formula; symmetry; method; remark; mixing energy relative to CuZn and AuZn in the Pm-3m structure [meV/atom]
Heusler CuAuZn2; Fm-3m; DFT-PBEsol; doubtful: it includes the strain energy of another functional's geometry; 6.613